According to DFT (PBEsol), the (103) surface of Ag₂Au₃Zn₃ (space group P4mm, No. 99) has a surface energy of 1.0 J/m². As measured, Nb (Im-3m) has a mean surface energy of 2.1 J/m² (high temperature, printed temperature unit doubtful). At the DFT (r2SCAN) level, the (321) surface of Nb (space group Im-3m) shows a surface energy of 2.4 J/m².